{"compound": "bare GaAs(110) following hydrogen adsorption, 5.9 × 10¹⁴ cm⁻² H added", "system": "removal of one surface atom as AsH3(g), A = 1.35 nm² per surface cell", "method": "rev-vdW-DF2//r2SCAN+rVV10", "remark": "not checked against measurements; an upper bound", "energy required for removal at the least strongly held site found, any ligands being taken from the surface [eV]": 2.07}
{"compound": "bare 2×2-reconstructed Si(111) containing adatoms and rest atoms, following bromine adsorption to 11.7 × 10¹⁴ cm⁻²", "system": "removal of one surface atom as SiBr2(g), A = 1.53 nm² per surface cell", "method": "r2SCAN+rVV10", "remark": "not checked against measurements; a rebuilt layer, which a real surface needn't reach; an upper bound; this coverage is unstable against its neighbours, or a lower structure was missed", "energy required for removal at the least strongly held site found, any ligands being taken from the surface [eV]": 1.06}
{"compound": "4H-SiC(11-20) with 7.5 Br per nm² adsorbed onto the initially bare surface", "system": "removal of one surface atom as SiBr(g), A = 1.07 nm² per surface cell", "method": "rev-vdW-DF2//r2SCAN+rVV10", "remark": "not checked against measurements; an upper bound", "energy required for removal at the least strongly held site found, any ligands being taken from the surface [eV]": 3.06}
{"compound": "Si0.5Ge0.5(100)-(2×1), with one H on each dimer atom, after adsorbing 6.5 O per nm²", "system": "removal of one surface atom as SiH2(g), 1.23 nm² cell", "method": "HSE06//r2SCAN+rVV10", "remark": "not checked against measurements; a rebuilt layer, which a real surface needn't reach; an upper bound; one random arrangement of the alloy", "energy required for removal at the least strongly held site found, any ligands being taken from the surface [eV]": 4.56}